Computed values

Crystal	Space group	Case	measured	Theory	Remark	Computed direct gap E$_g$,dir [eV]
Zn$_2$SeTe	P3m1, trigonal	-	ZnSe0.5Te0.5 (alloy, F-43m): band gap 2.12 eV	HSE06@PBE	-	1.385
MoSe$_2$	-	two-dimensional (2D) nanosheet	-	r2SCAN	-	1.527
Y$_2$InGaO$_6$	P-6m2, hexagonal	-1% [11-20] uniaxial strain	-	PBE0@PBE	-	4.967
CuAu-ordered Ga$_2$AsP	-	-	GaP0.5As0.5 (alloy, F-43m): smallest direct gap 2.04 eV (polycrystal, 1e+17 carriers per cm³, 300 K, electroreflectance)	LDA	-	0.592
LaSb$_3$O$_8$	Cm, monoclinic	-	-	TPSS	-	2.437
HfZr3Se8	P-3m1	-	-	HSE06+D3(BJ)-ATM	doubtful: the step to a band edge, which was taken from another method's bands, may not hold here	0.859
vacancy-ordered double perovskite Rb$_2$SnBr$_6$	-	same cell size and shape as Cs$_2$SnBr$_6$	-	PBE+D3(BJ)	-	1.325
WMoSSe$_3$	P3m1, trigonal	-1% (0001) biaxial strain	-	PBE+D3(BJ)	-	1.623
Y2ScInN4	P2/m	-	-	GW (G0W0@PBEsol)	-	1.534
GaAl2P3	Cmc21	Cmc21 order with 56% unlike pairs	-	HSE06@PBE	-	2.483
RuO$_2$	Fm-3m, cubic	-	-	LAK	-	1.576
InNbO$_4$	I-4m2, tetragonal	same cell size and shape as ScNbO$_4$	-	PBEsol0	-	4.623
fluorite-type SnO$_2$	-	-	SnO2 (P42/mnm): band gap 3.6 eV (n-type)	WC	-	1.572
CdSnBr$_6$	-	two-dimensional (2D) nanosheet, same cell size and shape as ZnSnBr$_6$	-	LDA+U	-	1.885
Ti$_2$Pt$_2$GeSi	R3m, rhombohedral	under biaxial strain of +1.6% in the (0001) plane, other dimensions fixed	-	PBE	-	1.157
HfF$_2$I$_2$	Cmmm, orthorhombic	uniaxial strain ∥ [100]: +1.6%, transverse dimensions constant	-	HSE06@PBE	-	2.961